DFT results

We ran PBEsol on ruthenium germanide (Ru2Ge) (P63/mmc, hexagonal) and found that its density is 11.10 g/cm^3, its ⟨d_NN⟩ is 2.511 Å, its a-axis lattice constant is 4.267 Å, its unit-cell parameter c is 5.215 Å and its mean radius of the first coordination shell around the ruthenium site is 2.720 Å.